Calculations on Ni-Al divacancy in Ni2Al3 (space group P-3m1) with r²SCAN (remark: not checked against measurements; a lower path may exist) yield a migration volume (along c) of -2.0 Å³, a Vineyard attempt frequency (along c) of 100 THz and a magnitude of the saddle's imaginary frequency (along c) of 3.0 THz.
With r²SCAN, we obtain for Sc_Si-V_Si pair in ScSi (space group Cmcm) (remark: not checked against measurements; uses lower magnetic states in which it wasn't relaxed) a migration volume (along b) of 12.8 Å³, a Vineyard attempt frequency (along b) of 39 THz and a magnitude of the saddle's imaginary frequency (along b) of 3.7 THz.
With r²SCAN, we obtain for a Co interstitial in CoSi (space group P2₁3) (remark: not checked against measurements) a migration volume of 0.9 Å³, a Vineyard attempt frequency of 23 THz and a magnitude of the saddle's imaginary frequency of 2.6 THz.
With r²SCAN, we obtain for a Si monovacancy in W₅Si₃ (space group I4/mcm) (remark: not checked against measurements; a lower path may exist) a migration volume (in the basal plane) of 12.8 Å³, a Vineyard attempt frequency (in the basal plane) of 6.3 THz and a magnitude of the saddle's imaginary frequency (in the basal plane) of 6.3 THz.
Calculations on Si_Ru-V_Ru pair in Ru₂Si (space group Pnma) with r²SCAN (remark: not checked against measurements; a lower path may exist) yield a migration volume (along b) of 1.7 Å³, a Vineyard attempt frequency (along b) of 6.0 THz and a magnitude of the saddle's imaginary frequency (along b) of 2.4 THz.
With r²SCAN, we obtain for Al_Os-V_Os pair in Os₂Al₃ (space group I4/mmm) (remark: not checked against measurements; a lower path may exist; uses lower magnetic states in which it wasn't relaxed) a migration volume (along c) of -1.1 Å³, a Vineyard attempt frequency (along c) of 6.4 THz and a magnitude of the saddle's imaginary frequency (along c) of 1.6 THz.
With r²SCAN, we obtain for yttrium–silicon divacancy in YSi (space group Cmcm) (remark: not checked against measurements; a lower path may exist; uses lower magnetic states in which it wasn't relaxed) a migration volume (along a) of -2.9 Å³, a Vineyard attempt frequency (along a) of 570 THz and a magnitude of the saddle's imaginary frequency (along a) of 4.4 THz.
With r²SCAN, we obtain for a Ni monovacancy in Ni₅Al₃ (space group Cmmm) (a < b setting) (remark: not checked against measurements) a migration volume (along b) of 2.2 Å³, a Vineyard attempt frequency (along b) of 12 THz and a magnitude of the saddle's imaginary frequency (along b) of 4.0 THz.
Calculations on a Zr monovacancy in Zr₄Al₃ (space group P6/mmm) with r²SCAN (remark: not checked against measurements; a lower path may exist; uses lower magnetic states in which it wasn't relaxed) yield a migration volume (in the basal plane) of 9.5 Å³, a Vineyard attempt frequency (in the basal plane) of 8.7 THz and a magnitude of the saddle's imaginary frequency (in the basal plane) of 2.7 THz.
With r²SCAN, we obtain for an Al interstitial in CuAl₂ (space group I4/mcm) (remark: not checked against measurements; its lowest form is Al on Cu's site plus Cu interstitial) a migration volume (in the basal plane) of 3.2 Å³, a Vineyard attempt frequency (in the basal plane) of 4.2 THz and a magnitude of the saddle's imaginary frequency (in the basal plane) of 2.4 THz.
Calculations on an Al interstitial in Al₃Ir (space group P6₃/mmc) with r²SCAN (remark: not checked against measurements; may depend on the cell's size; may not be converged with the cell's size; uses lower magnetic states in which it wasn't relaxed; the crystal distorts easily, so it may depend on the cell) yield a migration volume (along c) of -9.5 Å³ and a magnitude of the saddle's imaginary frequency (along c) of 4.3 THz.
Calculations on Ca on Si's site paired with one Si vacancy in CaSi2 (space group R-3m) with r²SCAN (remark: not checked against measurements; a lower path may exist; may not be converged with the cell's size) yield a migration volume (along c) of 0.2 Å³ and a magnitude of the saddle's imaginary frequency (along c) of 5.3 THz.
Calculations on interstitial Hf in HfSi (space group Pnma) with r²SCAN (remark: not checked against measurements; its lowest form is Hf on Si's site plus Si interstitial; a lower path may exist) yield a migration volume (along a) of -0.8 Å³, a Vineyard attempt frequency (along a) of 8.1 THz and a magnitude of the saddle's imaginary frequency (along a) of 1.6 THz.
Calculations on Al on Hf's site paired with one Hf vacancy in HfAl (space group Cmcm) with r²SCAN (remark: not checked against measurements; its lowest form is Al vacancy plus 2 × Al on Hf's site; a lower path may exist) yield a migration volume (along b) of 4.9 Å³, a Vineyard attempt frequency (along b) of 6.7 THz and a magnitude of the saddle's imaginary frequency (along b) of 3.1 THz.
With r²SCAN, we obtain for interstitial Al in AuAl (space group P21/m) (cell with β = 92°) (remark: not checked against measurements; a lower path may exist) a migration volume (along b) of 1.1 Å³, a Vineyard attempt frequency (along b) of 1.1 THz and a magnitude of the saddle's imaginary frequency (along b) of 1.6 THz.
Calculations on Ti-Si divacancy in TiSi (space group Pnma) with r²SCAN (remark: not checked against measurements; uses lower magnetic states in which it wasn't relaxed) yield a migration volume (along c) of -2.8 Å³, a Vineyard attempt frequency (along c) of 530 THz and a magnitude of the saddle's imaginary frequency (along c) of 4.9 THz.
With r²SCAN, we obtain for zirconium–silicon divacancy in Zr₂Si (space group I4/mcm) (remark: not checked against measurements; its lowest form is 2 × Si vacancy plus Si on Zr's site; uses lower magnetic states in which it wasn't relaxed) a migration volume (along c) of -5.3 Å³, a Vineyard attempt frequency (along c) of 86 THz and a magnitude of the saddle's imaginary frequency (along c) of 3.8 THz.